Computed values

Q: What does PBEsol on HSE06 geometries give for Sc_{Si}-F_{C} in 4H-SiC (4H polytype, charge -1, spin 1/2, on the hexagonal site of Si and the quasi-cubic site of C, about Cs symmetry, nucleus: F with 1 Si at 1.61 Å and 1 Sc at 2.02 Å, part of the defect, 2.02 Å from the atom with the most spin)?
A: The Voronoi atomic spin population ρ is 0.049 electrons.

Q: What does HSE06 give for In_{Hf}-F_{O} in monoclinic HfO2 (charge +1, spin 1/2, on the O site with 3 Hf at a mean 2.08 Å, about C1 symmetry, nucleus: Hf with 7 O at 2.04 to 2.26 Å, 2.26 Å from the atom with the most spin)?
A: The Voronoi atomic spin population ρ is -0.011 electrons, the p-projected spin magnetization within the atom's PAW sphere is -0.001 electrons and the d contribution to the site's PAW-sphere spin magnetisation is -0.010 electrons.